1. diamond-cubic Ge (Fd-3m): DFT (PBE) lattice parameter a 5.768 Å, calculated density 5.028 g cm⁻³, nearest-neighbor distance averaged over all atoms 2.498 Å, minimum nearest-neighbour distance for Ge 2.498 Å [expt.: a = 5.66 Å (298 K), density 5.32 g/cm³ (diamond, 298 K)]
2. L12 Ru3Nb, at 5 GPa: DFT (PBEsol) lattice parameter a 3.827 Å, calculated density 11.74 g cm⁻³, nearest-neighbor distance averaged over all atoms 2.706 Å, shortest Ru–X distance (X in the first shell) 2.706 Å, longest center-to-vertex distance in the Ru coordination polyhedron 2.706 Å, relative change in volume ΔV/V0 -1.627 %
3. Zr2SnCGe2 (I-4m2, no. 119): r2SCAN meta-GGA lattice parameter a 4.027 Å, lattice parameter c 17.53 Å, calculated density 5.355 g cm⁻³, nearest-neighbor distance averaged over all atoms 2.412 Å, shortest Ge–X distance (X in the first shell) 2.615 Å, longest center-to-vertex distance in the Ge coordination polyhedron 2.706 Å
4. Zr2NTe (Pmm2), +3% biaxial strain in the (100) plane: DFT (PBE) lattice parameter a 3.229 Å, b lattice parameter 3.537 Å, lattice parameter c 6.752 Å, calculated density 6.980 g cm⁻³, nearest-neighbor distance averaged over all atoms 2.541 Å, shortest Zr–X distance (X in the first shell) 2.351 Å
5. NiPdSi2 (P2_1/m, no. 11), +1.5% biaxial strain in the (001) plane: DFT (PBEsol) lattice parameter a 5.440 Å, b lattice parameter 3.446 Å, lattice parameter c 5.749 Å, calculated density 6.818 g cm⁻³, nearest-neighbor distance averaged over all atoms 2.335 Å, shortest Pd–X distance (X in the first shell) 2.433 Å
6. Sn6Cr3Al4 (Ama2, no. 40): DFT (PBE) lattice parameter a 8.752 Å, b lattice parameter 14.32 Å, lattice parameter c 8.223 Å
7. Ga2In3P4As (R3m, no. 160), at 4 GPa: DFT (PBEsol) lattice parameter a 3.993 Å, lattice parameter c 49.07 Å, calculated density 5.019 g cm⁻³, nearest-neighbor distance averaged over all atoms 2.399 Å, shortest As–X distance (X in the first shell) 2.432 Å, longest center-to-vertex distance in the As coordination polyhedron 2.582 Å
8. PtSn3Se8 (C2/m, no. 12), -1% biaxial strain in the (001) plane: rev-vdW-DF2 lattice parameter a 11.65 Å, b lattice parameter 7.592 Å, lattice parameter c 6.683 Å, calculated density 6.645 g cm⁻³, nearest-neighbor distance averaged over all atoms 2.612 Å, shortest Pt–X distance (X in the first shell) 2.533 Å
9. GaBPSb (R3m, no. 160): rev-vdW-DF2 lattice parameter a 3.186 Å, lattice parameter c 25.51 Å, calculated density 5.182 g cm⁻³, nearest-neighbor distance averaged over all atoms 2.195 Å
10. DySm2Co2P2 (Pbcm): DFT (PBE) lattice parameter a 5.592 Å, b lattice parameter 7.536 Å, lattice parameter c 12.33 Å
11. HfZrGe2O8 (I-4): DFT (PBE) lattice parameter a 4.911 Å, lattice parameter c 10.65 Å, calculated density 7.021 g cm⁻³, nearest-neighbor distance averaged over all atoms 1.862 Å, shortest O–X distance (X in the first shell) 1.804 Å, longest center-to-vertex distance in the O coordination polyhedron 1.806 Å
12. GaIn6P2As5 (R3m, no. 160): DFT (PBEsol) lattice parameter a 4.221 Å, lattice parameter c 72.47 Å, calculated density 5.325 g cm⁻³, nearest-neighbor distance averaged over all atoms 2.558 Å